Computed values

When Mn2SeTe (space group P3m1, no. 156) is calculated with optB88-vdW (remark: not the ground state), the magnetic moment is 2.46 μB/atom.
We ran MS1 on Y2MnNi4Sb3 (space group P-4m2, no. 115) and found that its magnetic moment is 0.41 μB/atom.
We ran DFT (PBEsol) on TiAl3N4 (space group Pm-3m, no. 221) (using the Al3InN4 cell parameters) and found that its magnetic moment is 0.02 μB/atom.
When Tl2MnSiSe4 (space group I-42m, no. 121) is calculated with WC, the magnetic moment is 0.00 μB/atom.
We ran DFT (r2SCAN) on Mn3Si2Te6 (space group P-31c, no. 163) (external pressure of 3 GPa) (remark: not the ground state) and found that its magnetic moment is 1.08 μB/atom.
We ran DFT (PBEsol) on CoPt2 (space group Immm, no. 71) (90° spiral spin structure) and found that its magnetic moment is 0.00 μB/atom.
When PuGe3 (space group Pm-3m, no. 221) is calculated with hybrid DFT (HSE06) (remark: not the ground state), the magnetic moment is 1.28 μB/atom.
We ran DFT (PBEsol) on MoP2 (space group Pa-3) and found that its magnetic moment is 0.63 μB/atom.